Computed values

Q: What does r2SCAN+rVV10 give for BaGa2Br5Cl (space group P212121)?
A: The heat of formation is -1.50 eV atom⁻¹.

Q: What does r2SCAN+rVV10 give for CaSb2S4 (space group No. 166)?
A: The separation ΔE between the top valence band and the next lower band at the hole band edge is 1.46 eV, the closest approach in energy of the next band to the lowest conduction band in the vicinity of the CBM is 0.26 eV, the closest approach in energy of the top valence band to the next lower band around the VBM is 0.40 eV and the max(⟨m_e*⟩, ⟨m_h*⟩) is 1.28 m_e.

Q: What does r2SCAN meta-GGA give for Rb2Br3ClF2 (space group No. 107)?
A: The calculated band gap is 2.11 eV.

Task: estimate the r2SCAN+rVV10 result for Sr2Bi (space group No. 139) (remark: only rough, in a semimetal).
Answer: middle principal plasma frequency normalised by the highest 1

Q: What does r2SCAN+rVV10 give for K2Si2O5 (space group No. 173)?
A: The heat of formation is -2.75 eV atom⁻¹.
Measurements on K2Si2O5 (phase not stated) find a formation enthalpy of -2508.7 kJ/mol (298 K).

Q: What does r2SCAN meta-GGA give for NiHg4 (space group Im-3m)?
A: The magnetic moment per atom is 0.00 Bohr magnetons per atom.

Task: estimate the HSE06 hybrid DFT result for Au3TaTe4 (space group P-43m).
Answer: calculated E_g (direct) 1.97 eV

Task: estimate the r2SCAN+rVV10 result for Sr3OI3Br (space group No. 2).
Answer: volume per atom 32.6 Å³/atom

Q: What does DFT (PBE) give for Mg6NiSi2 (space group No. 189)?
A: The magnetic moment per atom is 0.00 Bohr magnetons per atom.

Q: What does r2SCAN+rVV10 give for CdGa2S4 (space group No. 164)?
A: The calculated E_g (direct) is 0.99 eV.
Experimentally, CdGa2S4 (thiogallate, I-4) has a smallest direct gap of 3.25 eV (300 K, forbidden transition, optical).

Task: estimate the DFT (PBEsol) result for MgCu4P2 (space group No. 136).
Answer: average linear CTE at 300 K from full quasi-harmonic PBEsol calculations 19.1 10⁻⁶/K, PBEsol percentage of the other modes' thermal expansion cancelled at 300 K by phonons that stiffen on expansion 1 % and PBEsol Bα² (bulk modulus B at 0 K, mean linear CTE α at 300 K) 34.1 J/(m³ K²)

Task: estimate the linear response in r2SCAN result for Ti6CuGe (space group No. 200).
Answer: electron-phonon coupling constant λ (r2SCAN) 0.24

Task: estimate the r2SCAN meta-GGA result for ZnHfF6 (space group No. 148).
Answer: volume per atom 14.5 Å³/atom

Task: estimate the r2SCAN+rVV10 result for Ti2O3(C2O4) (space group No. 2).
Answer: volume per atom 10.9 Å³/atom

Task: estimate the r2SCAN+rVV10 result for TaMoS4 (space group No. 156).
Answer: heat of formation -1.07 eV atom⁻¹

Task: estimate the r2SCAN with independent particles and HSE06's gap result for TlAu(CN)4 (space group No. 12) (gap: HSE06, wavelength: 589, thickness: 500).
Answer: high-frequency dielectric constant ε_∞ in the independent-particle approximation 3.08

Q: What does r2SCAN+rVV10 give for Na2PtC2 (space group P-3m1)?
A: The lowest Γ-point optical vibrational wavenumber is 96 cm⁻¹ and the max. Gamma-point phonon frequency (incl. LO/TO splitting) is 1858 cm⁻¹.

Task: estimate the r2SCAN meta-GGA result for PbPtSe (space group No. 152).
Answer: heat of formation -0.45 eV atom⁻¹

Q: What does r2SCAN, from the optical spectrum give for YCuSn (space group P63mc)?
A: The free-carrier plasma frequency ω_p is 1.93 eV.

Task: estimate the r2SCAN meta-GGA result for AsCl5 (space group No. 59).
Answer: density 2.33 g cm⁻³, energy relative to competing phases 17 meV per atom and cohesive energy E_c 2.14 eV atom⁻¹

Q: What does r2SCAN meta-GGA give for Li5NpO6 (space group No. 12)?
A: The calculated band gap is 1.19 eV.

Q: What does HSE06 hybrid DFT give for Nb2O3Br3 (space group No. 5)?
A: The calculated E_g (direct) is 1.70 eV.

Q: What does HSE06 hybrid DFT give for K3AgSe2 (space group No. 167)?
A: The calculated E_g (direct) is 3.15 eV.

Q: What does r2SCAN+rVV10 give for BiScN2 (space group No. 166)?
A: The heat of formation is -0.63 eV atom⁻¹.

Task: estimate the r2SCAN+rVV10 result for NaGaI2 (space group No. 63).
Answer: lowest Γ-point optical vibrational wavenumber -11 cm⁻¹ and max. Gamma-point phonon frequency (incl. LO/TO splitting) 188 cm⁻¹

Task: estimate the r2SCAN meta-GGA result for RbK7GaSn (space group P3m1).
Answer: magnetic moment per atom 0.05 Bohr magnetons per atom

Q: What does r2SCAN+D4 give for SiH (space group No. 62)?
A: The electron density-of-states effective mass is 0.49 m_e, the closest approach in energy of the next band to the lowest conduction band in the vicinity of the CBM is 0.35 eV, the minimum directional electron effective mass is 0.14 m_e, the effective electron mass m_n* in the direction of largest mass is 1.22 m_e, the energy separation to the next conduction band at the CBM is 0.45 eV and the hole DOS mass is 1.91 m_e.

Task: estimate the r2SCAN meta-GGA result for BaPd2P2 (space group P4/mmm).
Answer: electrical resistivity at 300 K 17.5 micro-ohm cm

Q: What does r2SCAN+rVV10 with independent particles and HSE06's gap give for β-Ga2O3 (space group No. 12)?
A: The high-frequency dielectric constant ε_∞ in the independent-particle approximation is 3.47, the Abbe number (ν_d) is 43.7, the difference in optical absorption threshold between polarizations is 0.67 eV and the α at λ = 589 nm is 0.00 per μm.
When it is measured, the electronic permittivity is 3.6 (β).

Task: estimate the r2SCAN meta-GGA result for CaCu2Al2 (space group No. 139).
Answer: density 4.15 g cm⁻³, cohesive energy E_c 3.70 eV atom⁻¹ and electronic DOS g(E_F) 0.477 per eV per atom

Q: What does r2SCAN meta-GGA give for K2CuSb (space group No. 63)?
A: The heat of formation is -0.41 eV atom⁻¹.

Q: What does r2SCAN meta-GGA give for γ-SrRh2As2?
A: The heat of formation is -0.89 eV atom⁻¹.